First-principles data

Within PBEsol ΔSCF on r2SCAN+rVV10 geometries, a surface Co atom (bonded to 9 Co, and to C of the adsorbate; 0.1 Å above the adsorbate-free surface's top heavy atom; one of 5 alike) beside the adsorbed product of the step Ru(dmbd)(CO)3 → Ru(dmbd)(CO)2* + CO* (dmbd = 2,3-dimethylbutadiene) on clean Co(0001) surface (θ = 1.19 nm⁻²) (remark: its lab check passed, but had no case like this; the product may have lower forms; about the mean of a spin-split line) is found to have a cobalt 2p3/2 core-electron binding energy shift (ΔCEBE) from the same level in the substrate of -0.12 eV. Within r2SCAN ΔSCF on r2SCAN+rVV10 geometries, a surface Co atom (bonded to 7 Si, and to Si of the adsorbate; 0.4 Å below the adsorbate-free surface's top heavy atom) beside reacted SiF4 (split into F3Si (on Co) and F (on Si)) on clean CoSi2(111) with the surface stacking sequence Si/Co/Si (θ = 0.91 nm⁻²) (remark: its lab check passed, but had no case like this; other products may be lower) is found to have a cobalt 2p3/2 core-electron binding energy shift (ΔCEBE) from the same level in the substrate of 0.14 eV, a Co 2p3/2 CLS in the initial-state approximation, relative to the substrate peak of 0.22 eV and a Co 2p3/2 final-state shift vs. the substrate line of -0.08 eV.